DFT results

SiO₂(101) (α-cristobalite, 4.9 single silanols/nm²), band of the rock of CH3 bonded to O (2 modes per cell) at the reacting site after the step O-H* + Hf(MeCp)2Me(OMe) → O-Hf(MeCp)Me(OMe)* + MeCpH, 1.6 nm² per periodic cell
functional: rev-vdW-DF2
remark: not checked against measurements; the product may have lower forms
IR intensity per cell with the field normal to the surface: 3.4 km/mol